Calculated properties

1. Ba5Sc2Nb14O23F2 [I4/mmm]: r2SCAN elongation of the equilibrium shape 1, flatness of the equilibrium shape 2.15, share of the equilibrium shape on its main form of face 51 %, mean surface energy of the equilibrium shape 0.96 J/m², formation energy of a 5 nm particle -2.658 eV per atom, sphericity of the equilibrium shape 0.76
2. palladium silicide (Pd5Si2) [C2/c]: r2SCAN elongation of the equilibrium shape 1.08, flatness of the equilibrium shape 1.02, share of the equilibrium shape on its main form of face 17 %, mean surface energy of the equilibrium shape 1.46 J/m², formation energy of a 5 nm particle -0.433 eV per atom, sphericity of the equilibrium shape 0.96
3. Pr7SBr12 [R-3]: r2SCAN+rVV10 elongation of the equilibrium shape 1.6, flatness of the equilibrium shape 1, share of the equilibrium shape on its main form of face 63 %, mean surface energy of the equilibrium shape 0.34 J/m², formation energy of a 5 nm particle -1.929 eV per atom, sphericity of the equilibrium shape 0.89
4. SrO2 [Immm]: r2SCAN elongation of the equilibrium shape 1.53, flatness of the equilibrium shape 1.04, mean surface energy of the equilibrium shape 0.54 J/m², formation energy of a 5 nm particle -1.997 eV per atom
5. lutetium telluride (Lu4Te5) [P-1]: r2SCAN elongation of the equilibrium shape 1.04, flatness of the equilibrium shape 1.02, share of the equilibrium shape on its main form of face 34 %, mean surface energy of the equilibrium shape 0.42 J/m², formation energy of a 5 nm particle -1.351 eV per atom, sphericity of the equilibrium shape 0.82
6. barium gold carbide (BaAuC6) [R3m]: r2SCAN+rVV10 elongation of the equilibrium shape 1, flatness of the equilibrium shape 9.42, share of the equilibrium shape on its main form of face 83 %, mean surface energy of the equilibrium shape 0.57 J/m², sphericity of the equilibrium shape 0.46
7. SrNiO3 (strontium nickelate) [P6322]: r2SCAN+U elongation of the equilibrium shape 1.75, flatness of the equilibrium shape 1, share of the equilibrium shape on its main form of face 61 %, mean surface energy of the equilibrium shape 1.08 J/m², formation energy of a 5 nm particle -1.676 eV per atom, sphericity of the equilibrium shape 0.90
8. indium gallium antimonide (InGa3Sb4) [P-43m]: r2SCAN+rVV10 elongation of the equilibrium shape 1, flatness of the equilibrium shape 1, mean surface energy of the equilibrium shape 0.63 J/m², formation energy of a 5 nm particle -0.034 eV per atom, sphericity of the equilibrium shape 0.92